DFT results

Calculations on Ni3SnN in Pm-3m (+3% biaxial strain in the (111) plane, other dimensions held) with HISS yield a calculated energy band gap of 0.0 eV.